Formula & System & Method & Remark & Result \\
\hline
gas-phase dissociation Ni(OH)(acac)⁻ → Ni(OH)⁻ + acac & acac: acetylacetonato & ωB97M-V//ωB97X-D3(BJ) & not checked against measurements; a ground state's spin is unsure & E$_{diss}$ at 0 K 4.29 eV \\
substrate-free Hf$_{0.5}$Zr$_{0.5}$O$_{2}$ film 6 cation layers thick, cut parallel to the (001) plane of the tetragonal P42/nmc crystal & indices in the a, b, c = 3.6, 3.6, 5.2 Å setting, Hf/Zr alternating plane by plane, after adsorption of 2 HCl per side per 26 Å² cell & HSE06 on r2SCAN+rVV10 geometries & not checked against measurements; sensitive to the arrangement of H; the k-mesh can miss a band edge & energy from the valence band maximum to the vacuum level (average of both surfaces) 8.72 eV; average electron affinity (EA) of the top and bottom surfaces 3.92 eV; calculated electronic band gap (counting any surface states) 4.80 eV \\